Calculations on a Ga atom (bonded to 4 O; 3.41 Å from the defect) at an O vacancy (charge 0; the missing O was bonded to 4 In; nearest metals In at 1.7 Å, In at 2.3 Å, In at 2.6 Å, In at 2.7 Å and Ga at 3.4 Å) in amorphous In-Ga-Zn oxide (In:Ga:Zn = 10:1:1) with LAK on r2SCAN geometries (remark: such values missed their lab check; a learned potential made the glass; it may ionize in a larger cell) yield a ⁷¹Ga quadrupolar coupling constant C_Q of 10.0 MHz.
Calculations on the gas-phase dissociative ionization e⁻ + RuO2 → RuO⁺ + O + 2 e⁻ with r2SCAN-D4//ωB97X-D3(BJ) (remark: not checked against measurements; a ground state's spin is unsure) yield a 0 K thermochemical threshold energy of 14.30 eV.
Calculations on the gas-phase reaction AsEt2 → AsEt + Et with PBE0-D3(BJ) yield a r(As-C), leaving ligand, reactant geometry of 1.972 Å, a total WMBO to the leaving ligand of 0.98, a relaxed force constant (1/compliance constant) of the scissile bond of 232 N/m, a sum of Bader atomic charges over the leaving ligand in the reactant of -0.27 e and a D$_{e}$ to unrelaxed fragments of 280 kJ mol⁻¹.
With r2SCAN on PBEsol geometries, we obtain for O atoms randomly occupying interstitial sites in nickel monoaluminide (NiAl) [#221] (6.1 per 100 lattice sites) (remark: not fully relaxed) an electronic density of states at the Fermi energy, N(E$_{F}$) of 0.37 states/(eV atom).
With harmonic transition-state theory on r2SCAN+rVV10//rev-vdW-DF2, we obtain for the elementary step MoO(C$_{6}$H$_{6}$)* + * → Mo(C$_{6}$H$_{6}$)* + O* on Mo(321) (remark: the same calculation in rev-vdW-DF2 missed its lab check on barriers; only an estimate, as no saddle converged) a decadic logarithm of the forward rate coefficient in s⁻¹ at 200 °C of 4.6, a decadic logarithm of the forward rate coefficient in s⁻¹ at 300 °C of 6.1, a decadic logarithm of the forward rate coefficient in s⁻¹ at 400 °C of 7.1 and a log10 of the reverse rate constant in s⁻¹ at 300 °C, per site at unit coverages of 8.1.
Calculations on the gas-phase reaction CF3CHCHC(CF3)O → CF2CHCHC(CF3)O + F with RPBE//PBE0-D3(BJ) (remark: not checked against measurements) yield an enthalpy of reaction at 298 K of 391.2 kJ mol⁻¹.
With RPBE at r2SCAN's lattice, we obtain for a phosphorus-for-hafnium substitution in baddeleyite-type hafnia (charge +1, C1 symmetry, local vibrational mode: the 2nd highest of 4) (remark: its lab check passed, but had no case like this) an ω$_{harm}$ of 979 1/cm.
With DFT-r2SCAN, we obtain for a freestanding 1.76-nm-thick (11$\bar{2}$0)-oriented thin film of tantalum mononitride (TaN) [#187] (12 atomic layers, 300 K, current along [1-100]) (remark: not checked against measurements; magnetic here, unlike the bulk, perhaps spuriously) a conductance per unit width in the ballistic limit (Fermi energy shifted by -0.2 eV) of 4.16 G₀/nm, a conductance per unit width in the ballistic limit (Fermi energy shifted by -0.1 eV) of 3.10 G₀/nm, a conductance per unit width in the ballistic limit (Fermi energy shifted by +0.1 eV) of 2.49 G₀/nm and a conductance per unit width in the ballistic limit (Fermi energy shifted by +0.2 eV) of 2.38 G₀/nm.
With ωB97X-D3(BJ), we obtain for the gas-phase reaction between SiH$_{3}$N(CH$_{3}$)$_{2}$ and CH$_{3}$ yielding SiH$_{2}$N(CH$_{3}$)$_{2}$ and CH$_{4}$ by abstraction an entropy change from separated reactants to the transition state on the doublet potential energy surface at 298 K and 1 bar of -118.1 J/(mol K) and a zero-point vibrational energy contribution to the enthalpy of activation from separated reactants along the doublet path of 0.4 kJ mol⁻¹.
With DFT-HSE06, we obtain for a bismuth-for-silicon substitution in β-silicon nitride (net spin 1 μB at charge 0 and 0 μB at charge -1, in a metastable form at charge 0) (remark: it has rearranged away from the named sites; one charge is never the lowest (negative U); such energies were too low in their lab check) a vertical emission energy for radiative electron capture at charge state 0 of 3.08 eV, an optical ionization energy (vertical) for electron detrapping from charge -1 of 4.91 eV, a vertical emission energy for radiative hole capture at charge state -1 of 0.86 eV and a vertical excitation energy from the VBM to the defect level, initial charge state 0 of 2.69 eV.
Calculations on a Ga atom (neighbours O at 1.84, 1.84 and 1.88 Å; nearest metal Zn at 2.80 Å; 4.36 Å from the defect) with the most spin in its sphere at an O vacancy holding one H (charge 0; as H on metal; the missing O was bonded to 1 Ga and 3 Zn; nearest metals Zn at 1.7 Å, Zn at 2.0 Å, Ga at 2.2 Å, Zn at 2.3 Å and Ga at 3.3 Å) in gallium zinc oxide (amorphous, 1 Ga per 1 Zn) with HSE06 on r2SCAN geometries (remark: not checked against measurements; a learned potential made the glass; this method's Ga and In couplings were 30 to 70% too small in two measured radicals; the isotropic part lacks core polarization; this form is never the stable one in HSE06) yield an a$_{iso}$ for ⁶⁹Ga of 2104 MHz, a ⁶⁹Ga hyperfine tensor principal component with the smallest absolute value of 2024 MHz, a ⁶⁹Ga hyperfine principal value (intermediate in magnitude) of 2026 MHz and a principal ⁶⁹Ga hyperfine coupling constant of largest magnitude of 2262 MHz.
Calculations on carbon at the [1$\bar{1}$0] tilt Σ11 (332) symmetric coincidence-site-lattice grain boundary in FCC Cu (one solute atom per 1.20 nm²) with RPBE (remark: only its sign in r2SCAN was checked against measurements) yield a Δ(2γ_int) per solute atom in the Rice-Wang model, solute at its most stable site on either fracture surface (negative = embrittling) of 0.26 eV.
Calculations on the aqueous conversion of [CoF(H2O)5]⁺ (octahedral, quartet) to [CoF(H2O)4]⁺ (trigonal bipyramidal, quartet) (balanced by liquid water) with r2SCAN-D4/SMD//B3LYP-D4 with no outer waters (remark: not checked against measurements) yield a standard-state Gibbs free energy change (25 °C) of 17.4 kJ mol⁻¹.
With r2SCAN+rVV10, we obtain for a free-standing (100) slab of polar orthorhombic (Pca21) HfO$_{2}$ with 6 cation layers (polar axis c, 1×2 cell, bare, doped with 2 Gd for Hf and 1 O vacancy per 51 Å² cell, dopants in the middle layers) (remark: not checked against measurements; the doped film is only metastable; the k-mesh can miss a band edge; 4f levels left out) an ionization potential (IP) at the face with the higher vacuum level of 7.67 eV, an IE (lower-E$_{vac}$ face) of 7.23 eV, an E$_{vac}$ − E$_{CBM}$ at the surface with the higher vacuum level of 3.83 eV, an electron affinity of the surface with the lower vacuum level of 3.39 eV and a calculated E$_{g}$ (counting any surface states) of 3.84 eV.
Calculations on the reaction 2 Ru(dmbd)(CO)3(g) + 3/2 Si2H6(g) → Ru2Si3(s) + 6 C2H2(g) + 6 CO(g) + 17/2 H2(g) (dmbd: 2,3-dimethylbutadiene) with RPBE//rev-vdW-DF2 (remark: this method missed its lab check, putting depositions too far uphill) yield a ΔE$_{rxn}$ (electronic) of 15.98 eV, a ΔG$_{rxn}$ (200 °C, each gas at 1 bar) of 3.03 eV, a ΔG$_{rxn}$ (300 °C, each gas at 1 bar) of 0.72 eV and a ΔG$_{rxn}$ (400 °C, each gas at 1 bar) of -1.59 eV.
With DFT-r2SCAN, we obtain for rhodium metal (Rh) [#225] (under a constant hydrostatic tension of 2 GPa, in shear on (111) along [11-2], other stresses relaxed, stress and strain counted from the hydrostatic state) a true stress in shear at 17.5% strain of 11.7 GPa.
With transition-state theory on rev-vdW-DF2//r2SCAN+rVV10, we obtain for the reaction OH* + Hacac → acac* + H2O (Hacac = acetylacetone (enol)) on amorphous Al2O3 with 7.2 OH per nm² (1.11 nm² cell, gas at 10 Pa) (remark: not checked against measurements; one patch of a glass that a learned potential made; other bonds change too; the slab has a lower form) a −k$_{B}$ d ln k$_{des}$/d(1/T) of the gaseous product at 250 °C of 0.66 eV and a decadic logarithm of the rate constant for release of the gaseous product from the surface in s⁻¹ at 250 °C of 10.2.
Calculations on an O atom (bonded to 1 In and 3 Zn; 3.57 Å from the defect) at an O vacancy holding one H (charge +1; as H on metal; the missing O was bonded to 1 In and 2 Zn; nearest metals In at 1.8 Å, Zn at 2.1 Å, Zn at 2.7 Å, In at 3.6 Å and In at 3.6 Å) in amorphous In-Zn oxide (In:Zn = 5:1) with DFT-r2SCAN (remark: not checked against measurements; a learned potential made the glass; without the cell's charged background, about 0.2 eV higher per unit of positive charge; with the core hole its sign may differ) yield an O 1s binding energy shift in the initial-state approximation, relative to the O mean in the pristine film of -0.07 eV and a change in the atom's initial-state O 1s binding energy on introducing the defect of 0.21 eV.
Calculations on an O atom (bonded to 1 In, 1 Ga and 2 Zn; 3.65 Å from the defect) at an O vacancy (charge +2; the missing O was bonded to 3 In and 1 Zn; nearest metals In at 2.3 Å, In at 2.4 Å, In at 2.4 Å, Zn at 2.7 Å and Ga at 3.6 Å) in amorphous In-Ga-Zn oxide (In:Ga:Zn = 4:1:1) with LAK on r2SCAN geometries (remark: such values missed their lab check; a learned potential made the glass; includes a lasting rearrangement of the glass) yield a ¹⁷O quadrupole coupling constant (C_Q) of -2.45 MHz.
Calculations on LiPdIn2 [Fm-3m] with PBEsol + Boltzmann transport with electron-phonon scattering (remark: the same calculation in r2SCAN missed its lab check on Hall coefficients for a constant mean free path) yield a 295 K ordinary Hall coeff. (low field, − for electrons, + for holes) of 1.21 ×10⁻¹⁰ m³/C and a 295 K carrier Hall mobility (phonon scattering only) of 12 cm²/Vs.
Calculations on SiHCl$_{2}$* ⟶ SiHCl* + Cl* at the Ni-terminated (100) facet of δ-phase Ni$_{2}$Si (lattice constants b < a < c) with harmonic transition-state theory on rev-vdW-DF2 (remark: this method missed its lab check on barriers) yield a decadic logarithm of the forward rate coefficient in s⁻¹ at 200 °C of 10.5, a decadic logarithm of the forward rate coefficient in s⁻¹ at 300 °C of 10.9, a decadic logarithm of the forward rate coefficient in s⁻¹ at 400 °C of 11.2 and a log10 of the reverse rate constant in s⁻¹ at 300 °C, per site at unit coverages of 10.0.
Calculations on EtOH adsorbed on Co(0001), with a full layer of H in fcc hollows (coverage 1.19 per nm², intact) with r2SCAN+rVV10 yield a shortest non-bonded adsorbate O to surface Co distance of 3.23 Å.
Calculations on Co/Si-terminated CoSi$_{2}$(110) with adsorbed H$_{2}$ with optB88-vdW//rev-vdW-DF2 (remark: the same calculation in rev-vdW-DF2 missed its lab check) yield an adsorption energy, with more negative values meaning stronger binding of -0.36 eV.
With scalar-relativistic Hartree-Fock, we obtain for an isolated Tc⁰–Ag⁰ atom pair (lowest electronic state found, head-on collision, by centre-of-mass energy) (remark: not checked against measurements) a distance of closest approach at 1000 eV of 0.696 Å and a distance of closest approach at 3000 eV of 0.4951 Å.